r2SCAN predicts that Al2(HPO3)3 in #176 has a theoretical density of 2.56 g cm⁻³, an energy relative to competing phases of -17 meV/atom and an atomization energy per atom of 5.17 eV/atom.
r2SCAN predicts that LiC2O2 in #12 has a theoretical density of 1.91 g cm⁻³, an energy relative to competing phases of 294 meV/atom and an atomization energy per atom of 5.62 eV/atom.
r2SCAN+rVV10 predicts that KScO2 in #166 has a theoretical density of 3.57 g cm⁻³, an energy relative to competing phases of -126 meV/atom and an atomization energy per atom of 5.80 eV/atom. Experimentally, it has a density of 3.46 g/cm³ (α-NaFeO2 type, powder).
r2SCAN+rVV10 gives Mg2RuH6 in #225 a theoretical density of 3.62 g cm⁻³, an energy relative to competing phases of -103 meV/atom and an atomization energy per atom of 3.11 eV/atom.
r2SCAN predicts that KBa3Ge4 in #10 has a theoretical density of 4.70 g cm⁻³, an energy relative to competing phases of 22 meV/atom, an atomization energy per atom of 3.40 eV/atom and a D(E_F) of 0.31 per eV per atom.
r2SCAN predicts that ScNi4SnH in #216 has a theoretical density of 7.85 g cm⁻³, an atomization energy per atom of 4.36 eV/atom and a D(E_F) of 0.475 per eV per atom.
r2SCAN+rVV10 predicts that BaSrCdSb2 in #36 has a theoretical density of 5.51 g cm⁻³, an energy relative to competing phases of -28 meV/atom and an atomization energy per atom of 3.30 eV/atom.
r2SCAN+rVV10 gives CaCuSbH in #129 a theoretical density of 5.23 g cm⁻³, an energy relative to competing phases of 60 meV/atom, an atomization energy per atom of 3.40 eV/atom and a D(E_F) of 0.20 per eV per atom.
r2SCAN gives NaLi2PdAu2 in P4/mmm a theoretical density of 9.49 g cm⁻³, an energy relative to competing phases of 59 meV/atom, an atomization energy per atom of 2.93 eV/atom and a D(E_F) of 0.22 per eV per atom.
r2SCAN+D4 predicts that tetragonal BiOBr has a theoretical density of 7.97 g cm⁻³ and an energy relative to competing phases of -79 meV/atom. When it is measured, the density is 8.082 g/cm³ (tetragonal, 288 K).
r2SCAN+rVV10 gives CuTi2Se4 in #12 a theoretical density of 5.87 g cm⁻³, an energy relative to competing phases of 33 meV/atom, an atomization energy per atom of 4.62 eV/atom and a D(E_F) of 0.53 per eV per atom.
r2SCAN+rVV10 gives Hg2SnSe4 in #82 a theoretical density of 7.05 g cm⁻³, an energy relative to competing phases of 12 meV/atom and an atomization energy per atom of 2.57 eV/atom. Experiment gives it a density of 7.03 g/cm³ (thiogallate (defect chalcopyrite), directly measured density).